DFT-r2SCAN run on As in place of P at the interface of Au(001) on InP(001), 1.43×10¹⁴ per cm² (remark: an idealized interface; this method failed its lab check on Si and Ge) finished: interfacial segregation energy relative to bulk InP = -0.05 eV, electron Schottky barrier height shift, doped minus undoped = 0.00 eV
r2SCAN+rVV10 with HSE06 band edges run on BAs(110) [F-43m] deposited on InSb(110) [F-43m] finished: valence band step from InSb to BAs = 0.17 eV, conduction band step from InSb to BAs = 1.84 eV